optB88-vdW predicts that the (10-11) facet of hcp Rh (film thickness 8.2 Å) has a work function of 5.4 eV. As measured, Rh (Fm-3m) has a work function of 4.6 eV (photoelectric).
revPBE gives the (11-20) surface of YScInN3 [P3m1] (8.4 Å film) an electron affinity of 2.3 eV.
r²SCAN predicts that BaSrLa2Cu2B2O10 [P4] has a density of states within about 0.4 eV of the Fermi level of 0.097 states/eV per atom and an energy of mixing from BaLaCuBO5 and SrLaCuBO5 in the P4bm structure of 1.737 meV/atom.
r²SCAN predicts that a neutral W-on-Zr antisite (site 2 of 3) in Zr3WTiC5 [R3m] (30-atom cell, from the pure elements) (remark: doubtful: the cells may differ in a second way, such as a distortion that only some of them made, so their differences needn't come from the stated change) has a formation energy of 1.7 eV.
PBEsol predicts that the (11-20) surface of B2NP [P3m1] (7.2 Å film) has a surface energy of 0.2 J/m2.
PBE+D3(BJ) gives the (1 1 0) facet of chalcopyrite CuAlTe2 (film thickness 4.2 Å) an ionization energy of 5.4 eV.
PBE gives the (1 1 0) facet of fluorite-type BaCl2 (film thickness 12.9 Å) an electron affinity of 1.4 eV.
HSE06@PBE gives a sheet of PbSnSeS (remark: doubtful) an ionization energy of 4.2 eV.
LDA gives a neutral vacant oxygen site in montroydite (HgO) (32-atom supercell) a computed widest gap near the Fermi level of 1.390 eV and a computed gap between filled and empty levels of 1.390 eV. Measurements on undoped HgO (Pnma) find a band gap of 2.15 eV (300 K).
PBE predicts that the (0001) facet of yttrium oxide Y2O3 [R-3c] (film thickness 10.1 Å) has an electron affinity of 1.2 eV. Experimentally, Y2O3 (Ia-3) has an electron affinity of 1.84 eV.
PBE predicts that Cd substituting for Ga in Sc2InGaN4 [I4/mmm] (1 in 4) has a substitution energy of 1.7 eV.
revPBE gives the (10-10) facet of Mg6SeTe5 [P-3m1] (film thickness 7.1 Å) an ionization energy of 3.9 eV.
PBEsol predicts that a neutral mercury-on-zinc antisite defect (site 4 of 4) in HgZn4S3Se2 [Cm] (vs. pure elements, 30 atoms/cell) has a formation energy of 1.3 eV.
r²SCAN predicts that a substitutional mercury impurity at the sodium site (site 1 of 2) in Na2H6SeSO10 [P1] (1 in every 4 substituted) has a lattice constant a of 5.637 Å, a lattice constant b of 5.689 Å, a lattice constant c of 8.182 Å, a mean distance from the doped site to its 6 nearest neighbours of 2.670 Å and a change in volume per atom of 4.718 %.
PBE gives WMoGe2Si2 [Cmmm] a density of states within about 0.4 eV of the Fermi level of 0.204 states/eV per atom.
PBEsol gives the (10-10) surface of KTlCl2 [P-3m1] (15.0 Å film) an ionization energy of 6.1 eV.